Computed values

According to DFT (r2SCAN), MgTe [P42/mnm] has a density of 3.579 g/cm³, a mean distance to the nearest neighbour of 2.782 Å, a lattice constant a of 7.794 Å, a lattice constant c of 4.641 Å and a mean distance from the Te site to its 4 nearest neighbours of 2.799 Å. Experiment gives MgTe (wurtzite, P63mc) a density of 3.85 g/cm³.
At the DFT (r2SCAN) level, MnAl2Pd9 [P-3m1] shows a density of 10.09 g/cm³, a mean distance to the nearest neighbour of 2.716 Å, a lattice constant a of 5.492 Å, a lattice constant c of 6.720 Å, a mean distance from Mn to its 12 nearest neighbours of 2.756 Å and a mean distance from Al to its 12 nearest neighbours of 2.740 Å.
At the DFT (r2SCAN) level, CoAsS [P213] shows a density of 6.412 g/cm³, a mean distance to the nearest neighbour of 2.287 Å, a lattice constant a of 5.560 Å and a mean distance from the Co site to its 6 nearest neighbours of 2.317 Å. Measurements on it find a density of 6330 kg/m³ (cobaltite) and a = 5.6 Å (cobaltite, NiSbS type, 298 K, X-ray diffraction).
According to hybrid DFT (HSE06), YSc2GaN4 [Pmm2] has a density of 4.386 g/cm³, a mean distance to the nearest neighbour of 2.058 Å, a lattice constant a of 3.452 Å, a lattice constant b of 7.052 Å, a lattice constant c of 4.737 Å and a mean distance from the Sc site to its 4 nearest neighbours of 2.102 Å.